transition-state theory on r²SCAN+rVV10 predicts that the reaction HfCl4 → HfCl3* + Cl* at a full inhibitor layer of benzoic acid (bound by PhCOOH → C7H5O2* + ½ H2; 2.0 per nm²) on bare W(110) surface (1.48 nm² supercell, gas pressure 10 Pa) (remark: not checked against measurements; from a constrained structure, not a true saddle; no saddle was found; the inhibitors move aside, over an unknown barrier; with estimated vibrations) has a log₁₀ of the forward reaction rate per surface site (s⁻¹) at 250 °C, back reaction ignored of 4.1.
rev-vdW-DF2//r²SCAN+rVV10 predicts that the reaction MoO2Cl2 → MoOCl2* + O* on Mo(110) + (2×1)-O(3-fold hollow) at θ = 1/2 (1.12 nm² supercell) (remark: r2SCAN+rVV10 missed its lab check on barriers; a higher saddle may lie on the way) has an apparent activation energy relative to the separated reactants of -1.84 eV.
transition-state theory on HSE06-D3(BJ)//r²SCAN+rVV10 gives the reaction MoOF3* + H2 → MoHOF2* + HF on amorphous HfO$_{2}$ with 6.7 OH nm⁻² after the reaction O-H* + MoOF$_{4}$ → O-MoOF$_{3}$* + HF (1.19 nm² supercell, gas pressure 10 Pa) (remark: not checked against measurements; an unconfirmed saddle; one patch of a glass that a learned potential made; the precursor's own reaction is doubtful; with estimated vibrations) an activation energy for reaction out of the adsorbed state from the Arrhenius equation at 250 °C of 1.05 eV, a common logarithm of the forward reaction rate coefficient (per second, from the adsorbed state) at 250 °C of 1.9, a lg(k$_{rev}$/s⁻¹), T = 250 °C of 12.4 and a log10 γ (γ = reaction probability per collision) at 250 °C of -11.0.
transition-state theory on r²SCAN+rVV10 predicts that the reaction Ru(tmm)(CO)3 → C7H5O3Ru* + H* (by C-H scission; Ru(tmm)(CO)3 = tricarbonyl(trimethylenemethane)ruthenium) at a full inhibitor layer of butylphosphonic acid (bound by BuPO3H2 → PC4H10O3* + ½ H2; 5.7 per nm²), less one molecule per cell, on bare Ru(0001) surface (1.57 nm² supercell, gas pressure 10 Pa) (remark: not checked against measurements; assumes that the H is carried off; the reference layer relaxed to a lower form; the top may be a constrained point on the way into the layer; with estimated vibrations) has a log10 of the site-normalized net reaction rate in s⁻¹ at 150 °C, with competing channels neglected of -18.5, a log10 of the site-normalized net reaction rate in s⁻¹ at 250 °C, with competing channels neglected of -15.2 and a log10 of the site-normalized net reaction rate in s⁻¹ at 350 °C, with competing channels neglected of -12.9.
optB88-vdW//r²SCAN+rVV10 gives the reaction Mo(CO)6 → Mo(CO)5* + CO on α-cristobalite SiO2(101) with 4.9 single silanols per nm² (1.63 nm² cell) (remark: not checked against measurements) an E(adsorbed products) − E(separated reactants) of 0.08 eV, a reaction energy including product desorption, relative to the separated reactants of 0.31 eV and a desorption energy E$_{des}$ of the gas-phase product of 0.24 eV.
transition-state theory on rev-vdW-DF2//r²SCAN+rVV10 predicts that the reaction C2H5S* → C2H5* + S* at a full inhibitor layer of diethyl sulfide (bound by Et2S → C2H5S* + C2H5*; 2.2 per nm²) on bare TiN(100) surface (1.78 nm² supercell) (remark: r2SCAN+rVV10 missed its lab check on layers' densities and losses; the products may lie far above their lowest places; the reference surface relaxed to a lower form; with estimated vibrations) has a lg(k$_{rev}$/s⁻¹), T = 250 °C of 4.3.
optB88-vdW//r²SCAN+rVV10 predicts that the reaction MoCl5 → MoCl4* + Cl* at a full inhibitor layer of butylphosphonic acid (bound by BuPO3H2 → PC4H10O3* + ½ H2; 5.4 per nm²) on bare Co(0001) surface (1.47 nm² supercell) (remark: not checked against measurements; a surface atom is drawn up, over an unknown barrier; from a constrained structure, not a true saddle; the adsorbed precursor is ionized, so this holds only at about one per cell; the true top may be higher) has an activation barrier from the adsorbed state of 4.34 eV.
optB88-vdW//r²SCAN+rVV10 gives the reaction Hf(NMe2)4 → C8H23HfN4* + H* (by C-H scission, on the surface's metal atoms; Hf(NMe2)4 = tetrakis(dimethylamido)hafnium) at a full inhibitor layer of 3-hexyne (bound by hexyne → C6H9* + ½ H2; 3.2 per nm²), less one molecule per cell, on clean distorted cubic-phase TaN(100) (1.54 nm² supercell) (remark: not checked against measurements; its electronic state is in doubt; the ideal slab's distortion is peculiar to this cell) an E(adsorbed products) − E(separated reactants) of -0.98 eV.